DFT results

[r²SCAN] pyrochlore Cd2Sb2O7: conduction-band Fröhlich electron–phonon coupling constant = 1.23, electron-polaron binding energy E_b = 73 meV, electron polaron effective mass = 0.29 m₀, mean LO phonon frequency ω_LO = 58 meV